Simulation summary

crystal & symmetry & theory & remark & total magnetic moment per atom [μ_B/atom] \\
\hline
HgAu2SiSe4 & I222, No. 23 & r2SCAN+rVV10 & - & 0.00 \\
Li2BaMg2Si2 & R-3m, No. 166 & GGA-PBE & - & 0.00 \\
CuFe(CO3)2 & P-1, No. 2 & r2SCANh & - & 0.00 \\
LiOH·H2O & Cm, No. 8 & r2SCAN+rVV10 & - & 0.00 \\
CrSO4·H2O & C2/c & GGA-PBE & - & 0.00 \\
KLi2H3S3 & Cm, No. 8 & r²SCAN & - & 0.00 \\
Ti4NH3 & Pm-3m, No. 221 & GGA-PBE & - & 0.00 \\
GdAl2C & R-3m, No. 166 & r²SCAN & - & 0.00 \\
RbYbSe2 & R-3m, No. 166 & r2SCAN+rVV10 & - & 0.00 \\
Na5AgAs2 & Pmmn, No. 59 & r²SCAN & - & 0.00 \\
CsV(SO4)2 & P-3, No. 147 & r2SCAN+U & the magnetic order is undecided & 0.17 \\
LuMo6AsS7 & P1, No. 1 & r²SCAN & - & 0.00 \\
cadmium pyrosulfate & P2_1/c, No. 14 & r²SCAN & - & 0.00 \\
Mn2Rh4AlSi & P4/mmm, No. 123 & r²SCAN & - & 1.14 \\
TlTaKrCl6 & F-43m, No. 216 & r2SCAN+rVV10 & - & 0.00 \\
ordered ScGa0.5Al0.5 & Fm-3m, No. 225 & r²SCAN & - & 0.00 \\
Mn9Fe4Si3 & P-43m, No. 215 & r²SCAN & - & 0.69 \\
Pd3Pt3In2Ge & P-62m, No. 189 & r²SCAN & - & 0.00 \\
SrMnSiTe4 & I-4, No. 82 & GGA-PBEsol & - & 0.00 \\
iron(III) oxyfluoride & Cmmm, No. 65 & r2SCAN+U & - & 0.00 \\
Li3CrF6 & R-3 & r2SCAN+U & - & 0.30 \\
NaLi2BeAlS4 & C2, No. 5 & r2SCANh & - & 0.00 \\
Cr5O6 & Cmmm, No. 65 & r2SCAN+U & - & 0.00 \\
Heusler Au2ZrIn & - & GGA-PBE & - & 0.00 \\
Sr5Re2O12 & R-3, No. 148 & r²SCAN & - & 0.00 \\
CuHgSCl & Pmma, No. 51 & HSE06+D3 & - & 0.00 \\
SrPtGe2Sb & I4mm, No. 107 & r²SCAN & - & 0.00 \\
Li2CaOsN4 & I-42m, No. 121 & GGA-PBE & - & 0.00 \\
LiNbSe2 & P31m, No. 157 & r2SCAN+rVV10 & - & 0.00 \\
CsSmSe2 & P6_3/mmc, No. 194 & r²SCAN & 4f moments left out & 0.00 \\
Zr2AuZn2Al3 & Fmm2, No. 42 & r²SCAN & - & 0.00 \\
Si2O3Br2 & I2_13, No. 199 & r²SCAN & - & 0.00 \\